We ran rVV10 on CdSiSeTe2 (space group R3m, #160) (-2.4% (0001) biaxial strain) and found that its energy relative to the unstrained cell is 8.726 meV/atom and its mean in-plane stress, positive in tension is -2.280 GPa.